Calculated properties

C40 Si₂V; LDA (remark: doubtful: it includes the strain energy of another functional's geometry); E − E(P6422): 0.01 meV atom⁻¹